With DFT-PBEsol, we obtain for a (110) surface slab of MgMnAu<sub>2</sub> (about 9 Å thick) an average DOS within approximately ±0.2 eV of the Fermi level of 0.496 states/eV per atom, a spin polarization ratio near the Fermi energy of -17.41 % and a maximum site-projected spin moment of 4.088 Bohr magnetons.